hydroxylated monoclinic HfO₂(1̄11) surface (2.3 terminal OH/nm², 2.3 bridging OH/nm²), Ta atom (bonded to 5 Cl, and to O of the surface) of intact adsorbed TaCl5, coverage 0.76 × 10¹⁴ cm⁻² | r²SCAN ΔSCF on r²SCAN+rVV10 geometries (remark: not checked against measurements; a bond of the surface opens; less sure, as electrons probably drifted into a level that the hole pulls down; less sure for a transition metal in a compound) | core-level Ta 4f7/2 binding-energy shift (relative to Ta bonded to 5 Cl in gaseous TaCl5): -1.90 eV | final-state (screening) part of the Ta 4f7/2 shift (relative to Ta bonded to 5 Cl in gaseous TaCl5): -1.26 eV
a-InGaZnO (In:Ga:Zn = 3:2:1), O atom (bonded to 2 In and 1 Ga at 1.91 to 2.11 Å), undefected host, quenched structure no. 1 | r²SCAN with semicore states (remark: such values missed their lab check; a learned potential made the glass) | quadrupole coupling C_Q of ¹⁷O: 6.02 MHz
InGaZnO₄ quenched into the amorphous state at 270 K ps⁻¹, O atom (bonded to 2 In and 2 Zn at 1.90 to 2.23 Å), undefected host, quenched structure no. 7 | LAK on r²SCAN geometries (remark: such values missed their lab check; a learned potential made the glass) | quadrupole coupling C_Q of ¹⁷O: 2.45 MHz
amorphous In-Ga-Zn oxide (In:Ga:Zn = 10:1:1), Ga atom (bonded to 5 O; 3.50 Å from the defect) at interstitial H (charge -1; as H on metal; nearest metals Zn at 1.8 Å, In at 2.0 Å, In at 2.1 Å, Zn at 3.2 Å and In at 3.3 Å) | DFT (r2SCAN) (remark: not checked against measurements; a learned potential made the glass; usually not the lowest form at this charge; without the cell's charged background, about 0.2 eV higher per unit of positive charge; with the core hole its sign may differ) | initial-state Ga 1s binding-energy shift (relative to its element's mean in the defect-free film): -0.17 eV | initial-state Ga 1s binding-energy shift (relative to the same atom without the defect): -0.06 eV
polar orthorhombic (Pca21) HfO2 with Si on 6.25% of the cation sites, (001) film at -3% biaxial strain, one quasi-random Hf30Si2O64 cell, uniform polarization reversal with oxygen crossing the cation planes, through Pbcm | r²SCAN+rVV10 | volume per cation site (at the transition state): 31.50 Å³ | calculated band gap (at the transition state): 4.53 eV
Mg- and W-codoped o-ZrO₂ (Pca2₁), Mg at 3.12% and W at 3.12% of the cation sublattice, zero external stress, random alloy modelled by one Zr₃₀MgWO₆₄ SQS | DFT (PBEsol) (remark: not checked against measurements) | mean optical permittivity: 5.55
alpha-quartz GeO2 (space group P3121), N on O's site, charge +1, spin 1, about C1 symmetry, nucleus: O with 2 Ge at 1.75 Å, 3.05 Å from the atom with the most spin | hybrid DFT (HSE06) (remark: a lower, rearranged state exists) | net p spin on the atom (in its PAW sphere): 0.011 electrons
gaseous Ti(SH)3⁻, triplet, anion of: tris(sulfanyl)titanium | B2GP-PLYP-D3(BJ)//ωB97X-D3(BJ) (remark: the singlet is spin-contaminated, so the true gap is probably about twice this) | electronic energy of the singlet relative to the triplet: 0.31 eV
RuAl intermetallic (space group #221), (100) equi-biaxial tensile straining with free Poisson relaxation perpendicular to the plane | RPBE (remark: not checked against measurements; in r2SCAN an instability sets in before the peak) | ideal biaxial strength (first peak of the true stress): 28.4 GPa | engineering biaxial strain at the peak stress: 16 %
SF₆ on the fully Si–OH terminated 4H-SiC(0001) surface, non-dissociative adsorption, θ = 1.02 nm⁻² | r²SCAN+rVV10 (remark: an idealized termination) | shortest nonbonded distance from adsorbate F to surface H: 2.34 Å | largest change in S-F bond length on adsorption: -0.001 Å
alpha-quartz SiO2 (space group P3221), C on O's site, net spin 1 μB at charge +1 and 2 μB at charge 0, in a metastable form at charge 0 | DD-r²SCAN (remark: one charge is never the lowest (negative U)) | mass-weighted displacement ΔQ between the charge states (+1/0): 11.91 amu^½ Å | largest displacement of an atom between the charge states (+1/0): 0.90 Å
wurtzite-structure GaN with 33.3% of its cation sites occupied by La, (0001) film, equibiaxial strain 0%, one SQS realization (Ga₃₂La₁₆N₄₈), single polarization domain | DFT (PBEsol) (remark: not checked against measurements) | piezoelectric constant e33: 1.14 C/m² | piezoelectric constant e31: -1.12 C/m² | piezoelectric constant e15: -0.76 C/m² | piezoelectric constant e31,f of a clamped film: -1.69 C/m²
bare NiSi(010), in the setting Pnma, whose b is the shortest axis, surface Ni atom (bonded to H and 4 Si, and to Al of the adsorbate; 0.2 Å above the adsorbate-free surface's top heavy atom) beside reacted AlMe3 (split into C2H6Al (on Ni and Si) and CH3 (on Si)), coverage 0.89 per nm² | PBEsol ΔSCF on r²SCAN+rVV10 geometries (remark: its lab check passed, but had no case like this; the thin slab distorts; the surface is metastable, as it has a lower form; other products may be lower) | core-level Ni 2p3/2 binding-energy shift (relative to the substrate's own line): -0.39 eV
alpha-Al₂O₃, interstitial C, q = +3, S = 1/2, approximately C1 symmetry | r²SCAN on HSE06 geometries (remark: a lower, rearranged state exists) | net spin on all the Al atoms: 0.02 electrons | net spin on all the C atoms: 0.66 electrons | net spin on all the O atoms: 0.32 electrons
isolated neutral Br–Ta atom pair, putative electronic ground state | scalar-relativistic r²SCAN | energy of the next electron configuration found above the lowest (1.3 Å apart): 0.77 eV | energy of the next electron configuration found above the lowest (1.4 Å apart): 0.75 eV | energy of the next electron configuration found above the lowest (1.5 Å apart): 0.75 eV | energy of the next electron configuration found above the lowest (1.6 Å apart): 0.76 eV | energy of the next electron configuration found above the lowest (1.8 Å apart): 0.26 eV | energy of the next electron configuration found above the lowest (2 Å apart): 0.02 eV
aqueous equilibrium [Zr(OH)4(H2O)2] + HSO3⁻ + H⁺ ⇌ [Zr(SO3)(OH)2(H2O)4], ligand, in any protonation state: sulfite | ωB97M-V/SMD//B3LYP-D4 with no outer waters and a literature proton hydration energy (remark: not checked against measurements, and ωB97M-V/SMD's mean absolute error on binding constants is 8.1 log units) | log10 of the equilibrium constant at 25 °C: 6.1 | standard Gibbs energy of reaction at 25 °C: -34.7 kJ/mol